First-principles data

L10 TiGa (#123) by DFT-LDA → formation energy -0.56 eV/atom
hexagonal YAgSi (#189) by DFT (PBE) → formation energy -0.64 eV/atom
rhombohedral BaC$_{2}$ (#166) by DFT (PBE) → formation energy 0.08 eV/atom; vs measured: BaC2 (I4/mmm): formation enthalpy = -17.7 kcal/mol, or -0.256 eV/atom (298 K)
trigonal ordered Sn$_{0.25}$Ge$_{1.75}$C (#156) by PET-MAD-S 1.6 (machine-learned potential) → formation energy 0.59 eV/atom